Crystal	Space group	Case	Theory	Remark	EA [eV]
W2S3Te	-	sheet	HSE06 hybrid DFT	doubtful	4.12
KAuTe2	P4/mbm	(100) surface, 4.0 Å film	DFT (PBEsol)	-	4.00